compound  case  functional  remark  ⁷³Ge isotropic HF parameter a [MHz]  ⁷³Ge anisotropic hf coupling A_aniso (A∥ = A_iso + 2A_aniso) [MHz]
germanium  substitutional Ag (Ag_Ge), at the measured lattice, charge -2, spin 1/2, about Cs symmetry, nucleus: Ge with 4 Ge at 2.44 to 2.46 Å, 2.44 Å from the atom with the most spin, mean of 2 alike  PBEsol on HSE06 geometries  probably depends on the cell's size; sensitive to the k-mesh; the isotropic part lacks core polarization  -6.08  -1.28
hexagonal germania  Al substitutional on Ge (Al_Ge), charge +1, spin 1, about C2 symmetry, nucleus: Ge with 4 O at 1.72 to 1.75 Å, 3.76 Å from the atom with the most spin, mean of 2 alike  HSE06  the isotropic part lacks core polarization  1.01  -0.07